First-principles data

LiZnI5 (P1) by r2SCAN (remark: without LO-TO splitting) → top zone-centre optical mode 243 cm^-1
B2O3 (I-43d) by r2SCAN (remark: without LO-TO splitting) → top zone-centre optical mode 1380 cm^-1
barite-type barium fluoroberyllate by r2SCAN (remark: without LO-TO splitting) → top zone-centre optical mode 941 cm^-1
Hg(SCN)Cl (Pnma) by r2SCAN+rVV10 (remark: without LO-TO splitting) → top zone-centre optical mode 2145 cm^-1
cubic perovskite CsCdF3 (Pm-3m) by r2SCAN (remark: without LO-TO splitting) → top zone-centre optical mode 374 cm^-1
Ra2BaF6 (P-3m1) by r2SCAN (remark: without LO-TO splitting) → top zone-centre optical mode 295 cm^-1
Li4TiO4 (Cmcm) by r2SCAN (remark: without LO-TO splitting) → top zone-centre optical mode 766 cm^-1
lithium tetrafluoroaluminate (LiAlF₄) (F-43m) by r2SCAN (remark: without LO-TO splitting) → top zone-centre optical mode 792 cm^-1